At the r2SCAN+rVV10 level, the band of the twist of NH2 bonded to Hf and Si (the higher in wavenumber of 2 such; one mode per cell) at the reacting site after the step N-H* + N-HfCl3* → (N)2HfCl2* + HCl (earlier: HfCl4 binds at N-H and loses Cl as HCl) on β-Si3N4(0001) surface terminated with 6.0 NH2 and 6.0 NH per nm² (cell covering 1.5 square nanometres) (remark: not checked against measurements; the product may have lower forms) shows an absolute IR intensity A per cell (E-field perpendicular to the surface) of 7.7 km/mol.
At the harmonic transition-state theory on optB88-vdW//rev-vdW-DF2 level, the elementary step cyclo[CCHCHCHCH]* → cyclo[CCCHCHCH]* + H* on the Ir(100) surface (remark: the same calculation in rev-vdW-DF2 missed its lab check on barriers) shows a log₁₀ of the forward rate constant kf (s⁻¹) at 200 °C of 7.8, a log₁₀ of the forward rate constant kf (s⁻¹) at 300 °C of 8.8, a log₁₀ of the forward rate constant kf (s⁻¹) at 400 °C of 9.4 and a log10 of the backward rate constant in site⁻¹ s⁻¹ at 300 °C and unit coverages of 7.4.
According to HSE06 hybrid DFT, a Si atom (bonded to 1 F at 1.59 Å, 1 O at 1.64 Å and 2 Si at 2.36 Å; bonded to the added F; 0.5 Å into the Si from the Si/SiO2 interface at the channel's lower face) at a Si dangling bond (backed by two Si and one O) with added F (charge 0; 0.2 Å into the amorphous SiO2 from the Si/SiO2 interface at the channel's lower face) in a stack of La-doped HfO2/SiO2 gate stack on Si(001) (remark: one small model of the interface) has a ground-state intrinsic atomic orbital charge q_IAO of Si of 1.16 e.
According to r2SCAN meta-GGA, Ge_La in hexagonal La2O3 (total spin moment of 0 μB in the -1 charge state and 1 μB in the -2 charge state) (remark: one charge is never the lowest (negative U); one vibration describes it poorly; the host also self-traps holes; such values missed their lab check) has a PL FWHM (0 K, hole capture, initial charge -2) of 0.41 eV.
At the DFT-LDA level, antipolar o-Hf0.75Zr0.25O2 (Pbca) with 12.5% La cation substitution compensated by 3.12% vacancies on the O sublattice (zero stress, one Hf21Zr7La4O62 special quasirandom structure (SQS)) (remark: not checked against measurements) shows a shortest lattice parameter of the pseudocubic cell of 5.022 Å, an intermediate-length cell edge in the pseudocubic setting of 5.099 Å and a longest edge of the pseudocubic cell of 5.233 Å.
According to GGA-PBEsol, PtAl2 in Fm-3m, no. 225 (fluorite structure, equibiaxial tensile strain in the (110) plane, relaxed along the plane normal) (remark: past the first instability in r2SCAN) has an in-plane Cauchy stress (σ1 + σ2)/2 under 4% biaxial strain of 4.78 GPa, an in-plane Cauchy stress (σ1 + σ2)/2 under 4.5% biaxial strain of 4.92 GPa, an in-plane Cauchy stress (σ1 + σ2)/2 under 5% biaxial strain of 4.89 GPa and an in-plane Cauchy stress (σ1 + σ2)/2 under 6% biaxial strain of 4.19 GPa.
According to r2SCAN+rVV10, the etch step (*CH2)2(*O)SiF + H2O(g) → (*CH2)2SiF(OH) + *OH (H2O breaking the Si-O back bond; CH2 in place of two of the site's O neighbours) on single-silanol-terminated (101) surface of α-cristobalite SiO2 with a hydroxyl density of 4.9 nm⁻² (computational cell spanning 1.63 nm² in the surface plane) has a slab valence band maximum (VBM) including surface states, relative to vacuum, before reaction of -7.67 eV, an E_LUMO − E_vac of the slab before reaction of -1.38 eV and a difference in outward supercell dipole between the transition state and the starting surface (TS minus surface) of 0.13 e Å.
According to HSE06 on r2SCAN geometries, an In atom (with a share of the trapped electrons; neighbours O at 2.12, 2.32, 2.41, 2.41, 2.53 and 2.64 Å; nearest metal In at 2.87 Å; 2.83 Å from the defect) at interstitial H (charge -1; as a hydroxyl; nearest metals In at 2.5 Å, In at 2.5 Å, Zn at 2.5 Å, In at 2.8 Å and In at 3.0 Å) in a-InGaZnO (In:Ga:Zn = 4:1:1) (remark: such values missed their lab check, which had only other elements; a learned potential made the glass; metals trap two of the electrons, and in HSE06 such forms are almost never as stable as charge +1; includes a lasting rearrangement of the glass) has a ¹¹⁵In C_Q of -376 MHz and a quadrupolar asymmetry parameter ηQ of 0.22.